Crystal; Symmetry; System; Method; Remark; Result; measured
SnSSe; -; neutral S antisite on the Se site (S_{Se}) in a sheet, supercell size: 24 atoms; rSCAN; -; "calculated maximum gap around the Fermi energy 1.529 eV; calculated E_LUMO − E_HOMO 1.529 eV"; -
hafnium tin platinum selenide Hf2Sn2PtSe10; -; substitutional As on the Se site (As_{Se}) (site 3 of 10) in a sheet, 10% As substitution; HSE06; -; "calculated maximum gap around the Fermi energy 0.477 eV; calculated E_LUMO − E_HOMO 0.000 eV"; -
Al4N3P; P3m1; (11-20)-oriented surface, 8.2 Å thick film; PBEsol; -; conduction band minimum below the vacuum level 3.55 eV; -
intermetallic CaNi2Zn3; P6/mmm; substitutional Fe on the Ni site (Fe_{Ni}), substituted fraction x = 1/12; r2SCAN; -; "lattice parameter a 8.922 Å; unit cell dimension c 4.042 Å; average distance from the impurity site to the 6 nearest atoms 2.495 Å; relative change in mean atomic volume 0.584 %"; -
tungsten molybdenum sulfide WMo2S6; Cm; nanosheet, 2 monolayers; r2SCAN+D3(BJ); -; effective mass of electrons 0.39 m_0; -
potassium gold selenide KAuSe; Cmcm; (010)-oriented surface, 16.3 Å thick film; optB86b-vdW; -; calculated minimum direct band gap 1.841 eV; -
intermetallic RuPdGa2; Fm-3m; neutral Ga antisite on the Pd site (Ga_{Pd}), supercell size: 32 atoms; HSE12s; -; density of states N(E) averaged over approximately E_F ± 0.4 eV 0.356 states/eV per atom; -
SnS; P4/nmm; (001) surface, 11.8 Å film; r2SCAN-L; -; ionization potential 4.58 eV; SnS (Pnma): ionisation energy = 4.71 eV (single crystal, 300 K, XPS)
indium gallium aluminum antimonide In2Ga2AlSb5; I-4m2; -; r2SCAN; -; "lattice parameter a 4.455 Å; unit cell dimension c 31.64 Å"; -
Sb2STe2; R-3m; sheet, 2 layers; TM; -; conduction band minimum below the vacuum level 4.23 eV; -
Mg2SnSiAs4; I-4; -; MS2; -; directionally averaged hole effective mass (harmonic mean) 0.304 m_0; -
cesium manganese selenide Cs2Mn3Se4; Ibam; substitutional Fe on the Mn site (Fe_{Mn}) (site 1 of 2), substituted fraction x = 1/12; MACE-MPA-0 (machine-learned potential); not the ground state; substitutional energy 0.85 eV; -
intermetallic CuInSn; -; slab model of the (101) surface, t_film ≈ 11 Å, surface ∥ parent {111}_cubic, outermost In → Au; v2-sregTM; -; density of states N(E) averaged over approximately E_F ± 0.2 eV 0.472 states/eV per atom; -
Cd7S3SeTe3; Cm; -; r2SCAN; -; "lattice parameter a 7.594 Å; unit-cell edge length b 4.384 Å; unit cell dimension c 25.25 Å"; -
Al4PAs2Sb; Amm2; substitutional Te on the As site (Te_{As}), substituted fraction x = 1/12; r2SCAN; doubtful; substitutional energy 1.15 eV; -
Ge2AlTaO6; -; Cu substituting for Ge in a sheet, 1 in 6; r2SCAN; -; substitutional energy 2.30 eV; -
Ti6AlGaC; F-43m; -; rev-vdW-DF2; -; "density of states N(E) averaged over approximately E_F ± 0.4 eV 1.079 states/eV per atom; spin polarization near the Fermi level -3.51 %; maximum spin magnetic moment on a single atom 0.253 μB"; -
Zr2N2O; I4/mmm; -; PBEsol; -; formation energy per atom -2.19 eV per atom; -
intermetallic Ba2Sr2Pd2Au; R3m; -; PBEsol; -; average volume per atom 31.0 Å³ per atom; -
HgZn3STe3; P3m1; (11-20)-oriented surface, 4.2 Å thick film; HSE06; -; calculated VBM–CBM gap 3.17 eV; -
cesium indium vanadium chloride CsInVCl6; P312; -; PBEsol; not the ground state; average volume per atom 31.3 Å³ per atom; -
TiS2I2; P-1; sheet, 1 layer; r2SCAN; -; ionization potential 6.07 eV; -
intermetallic CoPdNi3; Cm; (010)-oriented surface, 6.4 Å thick film; HSE06; doubtful: it includes the strain energy of another functional's geometry; surface energy σ 1.64 J/m^2; -
calcium bismuth oxide Ca5Bi2O2; P4/mmm; -; SCAN; -; effective mass of electrons 0.18 m_0; -